DFT results

VPbSSe3 (P3m1); r²SCAN+rVV10 (remark: doubtful: it includes the strain energy of another functional's geometry); formation enthalpy: -0.41 eV/atom
Ag3Au2InSn2 (Pm), -0.8% [001] uniaxial strain; PBEsol; average volume per atom: 20.0 Å^3/atom